Simulation summary

Pca21-phase HfO2 with V on 12.5% and vacancies on 3.12% of the cation sites, the vacancies compensating the dopant charge, fully relaxed, single Hf27V4O64 SQS by r²SCAN+rVV10 → effective coordination number of V 4.2, mean bond length of V 1.794 Å, effective coordination number of Hf 6.4, mean bond length of Hf 2.114 Å, effective coordination number of O 2.9, mean bond length of O 2.050 Å
P21/c-phase HfO2 with 6.25% of the cation sites taken by V and 3.12% of the anion sites taken by N, fully relaxed, single Hf30V2O62N2 SQS by r²SCAN+rVV10 → effective coordination number of V 3.1, mean bond length of V 1.771 Å, effective coordination number of Hf 6.7, mean bond length of Hf 2.125 Å, effective coordination number of O 3.4, mean bond length of O 2.117 Å
monoclinic (P21/c) Hf0.5Zr0.5O2 with V on 6.25% of the cation sites and N on 3.12% of the anion sites, stress-free, one quasi-random Hf15Zr15V2O62N2 cell by r²SCAN+rVV10 → effective coordination number of V 3.1, mean bond length of V 1.771 Å, effective coordination number of Hf 6.7, mean bond length of Hf 2.129 Å, effective coordination number of Zr 6.7, mean bond length of Zr 2.137 Å